Computed values

PBEsol gives KLaZr2O6 (space group Amm2) a computed minimum direct band gap of 3.465 eV.
PBE predicts that TaNiAl$_{2}$ (space group I$\bar{4}$m2, #119) has a mean density of states in a window of roughly ±0.2 eV centred on E$_{F}$ of 0.781 states/eV per atom and a mean magnitude of the group velocity on the Fermi surface of 3.196 10⁵ m/s.
GFN1-xTB (tight binding) predicts that Mo$_{2}$CoS$_{4}$ (space group C2/m, #12) has a mean density of states in a window of roughly ±0.2 eV centred on E$_{F}$ of 0.737 states/eV per atom.
HSE06@PBE gives GeSi5N8 (space group R-3m) (at 9 GPa) a computed minimum direct band gap of 3.854 eV.
r2SCAN gives InGa$_{5}$N$_{6}$ (space group P3m1, #156) (ε$_{biax}$ = -1.5% in the (0001) plane) an ε$_{zz}$ (z normal to the (0001) plane) of 0.766 %.
revPBE predicts that LaMn$_{2}$Ag$_{3}$ (space group P6/mmm, #191) has a mean density of states in a window of roughly ±0.2 eV centred on E$_{F}$ of 0.794 states/eV per atom, a spin polarization ratio near the Fermi energy of -41.47 % and a max. atomic spin moment m$_{s}$ of 3.628 μ_B.
PBEsol gives D019 yttrium trialuminide (space group P6$_{3}$/mmc, #194) (ε$_{biax}$ = -3.6% in the (0001) plane, all other strains zero) (remark: without LO-TO splitting) a top zone-centre optical mode of 342 1/cm.
PBE predicts that FeGa$_{13}$ (space group C2/m, #12) has a mean density of states in a window of roughly ±0.4 eV centred on E$_{F}$ of 0.417 states/eV per atom.
PBE gives ZrTi2Co3P3 (space group Ima2) a cell volume per atom of 12.9 Å³ per atom.
r2SCAN gives Mg2CdZn3O6 (space group Pmmm) (+1.6% biaxial strain in the (001) plane) a longest O–X distance (X = first-shell neighbor) of 2.304 Å and an ε$_{zz}$ (z normal to the (001) plane) of -1.110 %.
PET-OMat-S (machine-learned potential) predicts that Mn4CoNi5 (space group P4/mmm) (remark: doubtful: it relaxed to a cell whose proportions differ from the given one's by over 8%) has an enthalpy of formation of -0.01 eV/atom.
PET-OMat-S (machine-learned potential) predicts that BaPbSn2O6 (space group Fm-3m) has a cell volume per atom of 14.4 Å³ per atom.
PBE predicts that TaNb3N4 (space group P-6m2) (+0.8% uniaxial strain along [11-20]) has a mean density of states in a window of roughly ±0.2 eV centred on E$_{F}$ of 0.199 states/eV per atom, a strain energy of 1.019 meV per atom and a uniaxial stress σ (positive in tension) of 3.894 GPa.
PBE predicts that KTiOTe (space group Pmm2, #25) has an enthalpy of formation of -1.37 eV/atom.
r2SCAN predicts that a two-dimensional crystal of WMoSe$_{4}$ (in-plane ε$_{xx}$ = ε$_{yy}$ = +3%) has a directionally averaged hole effective mass (harmonic mean) of 1.913 m_e, a strain energy of 24.79 meV per atom and a mean in-plane stress (σ$_{xx}$ + σ$_{yy}$)/2 (negative in compression) of 4.015 N/m.
PBE gives Pt$_{3}$NiAl$_{4}$ (space group R3, #146) (remark: doubtful: it includes the strain energy of another functional's geometry) an enthalpy of formation of -0.91 eV/atom.